Computed values

formula  space group  case  functional  remark  result  experimental value
CuAgIn₂Se₄  I4̄, #82  -  GGA-PBE  -  shear modulus (Hill average) 17.38 GPa; Young's modulus (Hill average) 46.64 GPa; energy of mixing from CuInSe2 and AgInSe2 in the I-42d structure 3.832 meV/atom; Poisson's ratio (Hill average) 0.342; longitudinal speed of sound in a polycrystal 3.628 km/s; transverse speed of sound in a polycrystal 1.780 km/s  -
HfSSe  P2/m, #10  -  GGA-PBE  -  calculated widest gap near the Fermi level 0.455 eV; calculated gap between filled and empty levels 0.455 eV  -
wurtzite AlSb (101̄0) surface  P6₃mc, #186  7.5 Å thick film  HSE06@PBE  -  electron affinity 3.6 eV  AlSb (zincblende, F-43m): electron affinity 3.64 eV (300 K)
Sr₃P₄ (010) surface  Fdd2, #43  8.6 Å thick film  GGA-PBEsol  -  ionization potential 3.2 eV  -
RuNbO₄ (100) surface  Cmmm, #65  13.0 Å thick film  GGA-PBE  -  density of states within about 0.2 eV of the Fermi level 0.697 states/eV per atom  -
rock-salt ZnO  -  -  PW91  -  calculated smallest direct gap 2.376 eV  ZnO (wurtzite, P63mc): band gap 3.2 eV
Ge₂SSe  P2₁/m, #11  2D form, thickness of 3 layers  rev-vdW-DF2  -  cleavage energy 0.5 J/m²  -
SnSSe  P3m1, #156  Cl-on-Se substitution (Cl_Se), (0001)-oriented, in-plane biaxial strain of -1.2%, 1 of 9 sites doped  PBE+D3(BJ)  -  lattice constant a 3.710 Å; lattice constant c 6.014 Å; mean distance from the doped site to its 3 nearest neighbours 2.775 Å; change in volume per atom 0.975 %  -
cubic ScN (001) surface  -  15.7 Å thick film  GGA-PBEsol  -  work function 3.6 eV  -
TiW₄ (0001) surface  R3̄m, #166  13.8 Å thick film  GGA-PBE  -  work function 4.1 eV  -
CaCH₂O₃Cl  C2/m, #12  neutral Cl-site vacancy (V_Cl), 32-atom supercell, elemental reference states  GGA-PBEsol  -  defect formation energy 3.6 eV  -
zinc-blende GaP  F-43m  O substituting for P, 1 in 16  GGA-PBE  -  calculated widest gap near the Fermi level 0.519 eV; calculated gap between filled and empty levels 0.000 eV  undoped GaP (zinc blende, F-43m): band gap 2.26 eV (indirect)
TaWMo₂Si₈  Pmmm, #47  In-on-Si substitution (In_Si) (next to 4 Mo, 5 Si and 1 Ta), with 12.5% indium  DFT-LDA  -  density of states within about 0.4 eV of the Fermi level 0.313 states/eV per atom  -
WMo₃Te₈  P6̄m2, #187  neutral Te-site vacancy (V_Te) (site 1 of 4), supercell size: 36 atoms  r²SCAN  -  net spin moment of the cell 2 μB; largest spin moment on one atom 0.531 μB  -
LiAgTa2Te6  C2/m  -  r²SCAN  -  density of states within about 0.4 eV of the Fermi level 0.188 states/eV per atom  -
InGaNAs (112̄0) surface  P3m1, #156  7.5 Å thick film  GGA-PBE  -  ionization potential 5.1 eV  -
Cd₄SSe₂Te  P3m1, #156  neutral S-site vacancy (V_S), supercell size: 32 atoms  GGA-PBE  -  mean outward shift of the defect site's first shell of neighbours -0.068 Å; largest shift of a host atom 0.777 Å  -
GeSi5  C2/m  -  MACE-MPA-0 (machine-learned potential)  -  volume 21 Å³ per atom  -
MgZnO₂  Pmc2₁, #26  -  HSE06@PBE  -  calculated band gap 3.9 eV  Mg0.5Zn0.5O (alloy): band gap 4.5 eV (film, metastable solid solution)
In₂CO (112̄0) surface  P3m1, #156  3.7 Å thick film  GGA-PBE  -  electron affinity 4.8 eV  -
GaAlO₃  Cm, #8  Ti-on-Ga substitution (Ti_Ga) (4-fold site), 1 of 6 replaced  GGA-PBEsol  -  net spin moment of the cell 0.958 μB  -
tetragonal LaOBiS₂  -  2D form, layer count 1  PBE+D3(BJ)  -  ionization potential 5.1 eV  -
WTe2  Pmn21  sheet, 1 layer  optB86b-vdW  -  density of states within about 0.2 eV of the Fermi level 0.172 states/eV per atom  -
TiN  I4/mmm  neutral N interstitial, under -1% of biaxial strain in the (001) plane, 32-atom cell, N-rich  WC  doubtful: it includes the strain energy of another functional's geometry  defect formation energy 4.8 eV  -
B4P3N  P-43m  -  GGA-PBEsol  -  mean electron mass 0.44 electron masses  -
Hf₂TiSnS₈  -  2D form  GGA-PBE  -  hole mass (harmonic mean over directions) 0.350 m_e  -
Ta₅VC₆ (100) surface  C2/m, #12  6.6 Å thick film  GGA-PBE  doubtful: it includes the strain energy of another functional's geometry  surface energy 1.4 J/m²  -
hexagonal WO3  P6/mmm  -  HSEsol  -  calculated band gap 1.6 eV  WO3 (hexagonal, P6/mmm): optical gap 3.17 eV (nanostructure, hydrothermal nanosheet film grown with 20% ethanol, UV-Vis Tauc plot)
Sc₂CO  R3̄m, #166  neutral Sc-site vacancy (V_Sc), 28-atom supercell, elemental reference states  SevenNet-0 (machine-learned potential)  -  defect formation energy 4.7 eV  -
FeCoPdNi  Pmmm, #47  -  GGA-PBEsol  -  density of states within about 0.4 eV of the Fermi level 0.795 states/eV per atom; spin polarisation near the Fermi level -56.67 %; largest spin moment on one atom 2.895 μB  -
NbNi3  Pmmn  (100) surface, 8.4 Å film  GGA-PBEsol  -  mean distance to the nearest neighbour 2.486 Å; distance between the film's outermost nuclei 6.250 Å; shortest distance between two atoms 2.420 Å  -
Cd2Zn2SiGeS8  C2/m  Sb substituting for Ge, 1 in 4  r²SCAN  doubtful: it includes the strain energy of another functional's geometry  substitution energy 0.2 eV  -